First-principles data

crystal & symmetry & system & functional & remark & result \\
\hline
Ir(100) surface reaction between an adsorbed hfac ligand and H$_2$O* that produces H(hfac)* and OH* & - & Hhfac: hexafluoroacetylacetone (enol), hfac: hexafluoroacetylacetonate & harmonic transition-state theory on r²SCAN+rVV10//rev-vdW-DF2 & the same calculation in rev-vdW-DF2 missed its lab check on barriers & log10 of the backward rate constant in s⁻¹ (300 °C, per site at unit coverages) 8.5 \\
one Al adatom on the Ni(111) surface biaxially compressed by 1.5% & - & - & RPBE & the same calculation in r2SCAN+rVV10 missed its lab check on metal adatoms & adsorption energy from the free atom (negative if bound) -3.472 eV \\
(101)-oriented alpha-cristobalite SiO$_2$ with 4.9 Q3 Si-OH surface sites per nm² & - & band of the Si-O stretch of OH bonded to Si (mixed with the motion of the slab's own bonds; bend of OH bonded to Ge; 6 modes per cell) at the reacting site before the step Ge-O-H* + HfCl4 → Ge-O-HfCl3* + HCl (earlier: GeCl4 binds at O-H and loses Cl as HCl, then H2O replaces the grafted group's Cl with OH, releasing HCl (three times)), slab model with a cell area of 1.6 nm² & DFT-PBEsol & such values missed their lab check in r2SCAN+rVV10 & harmonic wavenumber (intensity-weighted mean) 907 cm-1 \\
h-boron nitride & P6$_3$/mmc & defect pair of oxygen substituting for nitrogen and oxygen substituting for nitrogen ($\mathrm{O_{N}}$–$\mathrm{O_{N}}$), expt. lattice, Q = 0 & DFT-r2SCAN & such values missed their lab check, which had only other elements & initial-state B 1s binding-energy shift from the perfect crystal (one atom 1.6 Å from the defect's centre) 0.33 eV; initial-state B 1s binding-energy shift from the perfect crystal (one atom 1.7 Å from the defect's centre) 0.61 eV; initial-state B 1s binding-energy shift from the perfect crystal (one atom 1.9 Å from the defect's centre) 0.99 eV; initial-state B 1s binding-energy shift from the perfect crystal (one atom 2.4 Å from the defect's centre) 0.57 eV; initial-state B 1s binding-energy shift from the perfect crystal (one atom 3.1 Å from the defect's centre, the lower in value of 2 sorts there) -0.79 eV; initial-state B 1s binding-energy shift from the perfect crystal (one atom 3.1 Å from the defect's centre, the higher in value of 2 sorts there) 0.64 eV \\
wurtzite gallium nitride & P6$_3$mc & defect pair of zinc substituting for gallium and cadmium substituting for gallium ($\mathrm{Zn_{Ga}}$–$\mathrm{Cd_{Ga}}$), overall spin moment 2 μB when the defect charge is 0, 1 μB when it is -1 & HISS & - & mass-weighted displacement ΔQ between the charge states (0/-1) 1.85 amu^½ Å; largest displacement of an atom between the charge states (0/-1) 0.12 Å \\
OH-terminated m-ZrO$_2$($\bar{1}$11) (4.5 bridging OH nm⁻²) & - & C atom (bonded to 3 H and N; one of 2 alike) of intact adsorbed HNMe2, surface coverage 0.75 nm⁻² & PBEsol ΔSCF on r²SCAN+rVV10 geometries & its lab check passed, but had no case like this & core-level C 1s binding energy (from the vacuum level of the adsorbate-free surface, calibrated to one measured line) 290.57 eV \\
Nb2N & P-31m & Mn on Nb's site, rich limits set by the pure elements or spontaneous vacancies, ignoring other compounds & optB86b-vdW on r²SCAN geometries & not checked against measurements & solution energy (Nb-rich, Mn from bulk Mn) 1.68 eV; solution energy (N-rich, Mn from bulk Mn) 0.10 eV \\
hydroxylated hexagonal La2O3(0001), with 10.0 OH per nm² & - & C atom (in C6H17HfN2O; bonded to 2 H, N and C; one of 2 alike) of the adsorbed product of the step O-Hf(NEtMe)3* + H2O → O-Hf(NEtMe)2(OH)* + HNEtMe (earlier: Hf(NEtMe)4 binds at O-H and loses NEtMe as HNEtMe), coverage 0.83 per nm² & HSE06 ΔSCF on r²SCAN+rVV10 geometries & its lab check passed, but had no case like this; one of several forms of this termination; the surface is metastable, as it has a lower form; the product may have lower forms; a little less sure, as it converged slowly & core-level C 1s binding energy (from the vacuum level of the adsorbate-free surface, calibrated to one measured line) 289.40 eV \\